Calculated properties

monoclinic strontium zirconium nitride Sr2Zr3N5 in P21/m
functional: a learned potential, Reuss's bound at 300 K, on a structure that the potential relaxed and DFT didn't
Reuss-averaged bulk modulus BR at room temperature (ML potential): 153.8 GPa

hexagonal tantalum molybdenum carbide TaMo2C3 in P63/mmc
functional: a learned potential, Reuss's bound at 300 K, on a structure that the potential relaxed and DFT didn't
Reuss-averaged bulk modulus BR at room temperature (ML potential): 342.4 GPa